* ordered FeSe0.5S1.5 (Pm, No. 6): DFT (r2SCAN) maximum thickness-shear-mode (TSM) coupling coefficient k² 0.0 %, maximum effective transverse piezoelectric coefficient e31,f 0.17 C/m2, energy-harvesting figure of merit FOM_max 0.16 GPa
* Pt4Sb4TiZr2 (I-42m, No. 121): DFT (r2SCAN) maximum thickness-shear-mode (TSM) coupling coefficient k² 0.1 %, maximum effective transverse piezoelectric coefficient e31,f 0.09 C/m2, energy-harvesting figure of merit FOM_max 0.05 GPa